compound	symmetry	system	theory	remark	result
low-density amorphous InGaZnO4 (5.53 g/cm³)	-	O atom (neighbours Ga at 1.91 Å (which has 3 O), Zn at 1.95 Å (3 O), Zn at 2.06 Å (4 O), Zn at 2.14 Å (4 O); 2.7 Å from the defect) at an O vacancy (charge +1; the missing O was bonded to 2 Ga and 3 Zn; nearest metals Ga at 1.6 Å, Zn at 2.3 Å, Zn at 2.4 Å, Ga at 2.4 Å and Zn at 2.4 Å)	r2SCAN meta-GGA	not checked against measurements; a learned potential made the glass; this form is never the stable one in HSE06	isotropic component of the ¹⁷O hyperfine tensor -88.0 MHz; smallest-magnitude principal value of the ¹⁷O hyperfine tensor -75.0 MHz; intermediate-magnitude ¹⁷O A-tensor principal component -75.0 MHz; ¹⁷O hyperfine coupling Azz (largest-magnitude principal value) -115 MHz
indium zinc oxide (amorphous, 1 In per 1 Zn)	-	O atom (bonded to 1 In and 3 Zn; 3.09 Å from the defect) at an O vacancy holding one H (charge +1; as H on metal; the missing O was bonded to 4 In; nearest metals In at 2.1 Å, In at 2.2 Å, In at 2.8 Å, Zn at 3.2 Å and In at 3.2 Å)	LAK on r2SCAN geometries	such values missed their lab check; a learned potential made the glass; includes a lasting rearrangement of the glass	¹⁷O quadrupole coupling constant (C_Q) 3.52 MHz
Pbca-phase Hf0.5Zr0.5O2:Al (Al on 6.25% of cation sites) with compensating vacancies on 1.56% and further uncompensated vacancies on 1.56% of O sites	-	unstressed, disorder represented by a single Hf15Zr15Al2O62 quasirandom cell	r2SCAN+rVV10	-	cell volume normalised by the number of cation sites 32.82 Å³
cubic aluminum antimonide	F-43m	full screw dislocation, Burgers vector 1/2⟨110⟩, line along ⟨110⟩, core structure: glide set, reconstructed with a double period, dipole array with cores 21 Å apart	HSE06 on r2SCAN geometries	not checked against measurements	dislocation energy per unit length, including core and elastic contributions 0.667 eV/Å